Compound & Space group & Functional & Remark & Heat of formation [eV per atom] \\
\hline
LaPdP & I41md & BEEF-vdW & - & -1.27 \\
Sn3CGe2 & I-4m2 & MACE-MPA-0 (machine-learned potential) & - & 0.36 \\
HfTaTi2N2 & Pm & r2SCAN+SOC & - & -1.30 \\
Bi4Se3O4 & Amm2 & HSE & - & -0.77 \\
CaNi3Al2 & P6/mmm & GAM & - & -0.21 \\
Ti2WIn & P4/mmm & optB86b-vdW & - & -0.19 \\
Cd2Hg2SeTe3 & R3m & GGA-PBEsol & - & -0.29 \\
Ta2HfW3 & Cmmm & r2SCAN+D3(BJ)-ATM & - & 0.04 \\
Li2ZnBr4 & I-4 & HSE & - & -1.46 \\
Ba3SeTe2 & P-3m1 & GGA-PBEsol & - & -1.88 \\
Sn8GeSi & I-4 & WC & doubtful: it includes the strain energy of another functional's geometry & 0.04 \\
CsNbO3 & P4mm & r²SCAN & - & -2.68 \\